Simulation summary

CaO2 (Immm) by DFT-HSE06 -> computed band gap 4.20 eV
InGa2AlP4 (R3m, no. 160), constrained to the InGa2AlAs4 lattice by DFT-r2SCAN -> computed band gap 0.92 eV
NaScGeBr3Cl3 (P1, no. 1) by LC-ωPBE -> computed band gap 9.05 eV
Ag2Au2SnPbO4 (C2, no. 5), +0.5% equibiaxial strain in (001) by DFT-PBEsol -> computed band gap 0.45 eV
Hg7S5Se2 (R3m, no. 160) by DFT-PBEsol -> computed band gap 0.00 eV
tetragonal PbTiO3 (P4mm), +3.6% shear strain between [100] and [001] by DFT-HSE06 -> computed band gap 3.00 eV
La2Ga2AlAs5 (I-4m2, no. 119), constrained to the In2Ga2AlAs5 lattice by DFT-HSE06 -> computed band gap 0.55 eV
TiVMoTe6 (Cm, no. 8) by optB86b-vdW -> computed band gap 0.00 eV
Na2TlSbSe4 (I-42m, no. 121), constrained to the Na2TlPSe4 lattice by DFT-HSE06 -> computed band gap 2.45 eV
chalcopyrite MgGeAs2 by DFT-r2SCAN -> computed band gap 1.22 eV
RbAu5 (P6/mmm, no. 191) by DFT-r2SCAN -> computed band gap 0.00 eV
VRuIrGa (F-43m, no. 216) by r²SCAN+rVV10 -> computed band gap 0.00 eV
ZnSe (P63mc), on the lattice of ZnS by DD-r²SCANH -> computed band gap 3.59 eV; vs experiment: unstrained ZnSe (phase not stated): band gap 2.7 eV (300 K, direct; zincblende and wurtzite not distinguished)
IrN2 (P21/c) by HISS -> computed band gap 1.60 eV
SrO2 (Cmcm) by DFT-PBEsol -> computed band gap 2.57 eV
K2Pb2O3 (I213, no. 199) by GW (G0W0 from r²SCAN) -> computed band gap 2.66 eV
BaNiZnF6 (P312) by DFT-HSE06 -> computed band gap 6.24 eV
TlBiS2 (R-3m, no. 166), at 1 GPa by SCAN -> computed band gap 0.47 eV; vs experiment: TlBiS2 (R-3m) at ambient pressure: band gap 0.4 eV
VPtTe4 (P-3m1, no. 164) by DFT (LDA) -> computed band gap 0.00 eV
BaSr3H4P4 (Imm2) by DFT-r2SCAN -> computed band gap 1.37 eV
MoSTe (Cm), -3% uniaxial strain along [010] by DFT (LDA) -> computed band gap 0.76 eV
La2Zn2PSbO2 (P4mm) by r²SCAN+SOC -> computed band gap 0.21 eV
CaPbTi2O6 (Pmm2) by LC-ωPBE -> computed band gap 9.20 eV
LiCu2SbS4 (I-42m, no. 121) by vdW-DF3-opt1 -> computed band gap 0.00 eV